According to SevenNet-l3i5+D3(BJ) (machine-learned potential), Cd5HgZn2Se8 (cadmium mercury zinc selenide) [P3m1] (+1% uniaxial strain along [0001]) has a ΔE vs. the undeformed cell of 0.500 meV/atom and a uniaxial stress σ (positive in tension) of 0.589 GPa. According to PBE+D3, cubic perovskite AlLaO3 (-2% uniaxial strain along [001]) has a ΔE vs. the undeformed cell of 4.149 meV/atom and a uniaxial stress σ (positive in tension) of -6.127 GPa. At the DFT (PBEsol) level, ordered Ga0.2Al0.8P [R3m] shows an enthalpy of formation of -0.54 eV per atom. According to PBE+U, Eu3TiO5 (europium titanium oxide) [I4/mcm] has a highest spin magnetic moment among all atomic sites of 6.740 Bohr magnetons. According to r²SCAN+D3(BJ), Al3GaP3As [R3m] has a theoretical band gap of 1.68 eV. According to DFT (PBEsol), Li2NiW2O8 (lithium nickel tungsten oxide) [P-1] (-0.5% biaxial strain in the (010) plane) has a distance from Ni to its farthest first-shell neighbor of 2.113 Å and a (010) out-of-plane strain of 0.388 %. According to MACE-MPA-0 (machine-learned potential), LaSi2TaO8 [I-4m2] has an elastic stiffness c44 of 54.82 GPa, a polycrystalline Poisson's ratio ν (Hill average) of 0.330, a longitudinal sound velocity v_l (polycrystalline) of 6.857 km s⁻¹, a S-wave velocity of the polycrystalline material of 3.458 km s⁻¹ and a Debye temperature from elastic wave velocities of 502.8 K. According to r²SCAN+D3(BJ), Ta2MoReS8 (tantalum molybdenum rhenium sulfide) [Cm] (+1.2% biaxial strain in the (100) plane) has a volume of 18.7 Å³ per atom.